Simulation summary

Formula & Space group & Theory & ΔH$_f$ [eV/atom] \\
\hline
AgCuIn2Te4 & I-42m & DFT-LDA & -0.21 \\